Within r²SCAN+rVV10, initially bare hexagonal La2O3(0001), after adsorbing 3.3 HBr per nm² (1.20 nm² cell) (remark: a rebuilt layer, which a real surface needn't reach; from a provisional projection) is found to have a mean ICOHP per Br–La bond, added Br with 3 La neighbours of -2.01 eV and an ICOBI bond index of the Br–La bonds, averaged over added Br with La coordination number 3 of 0.34.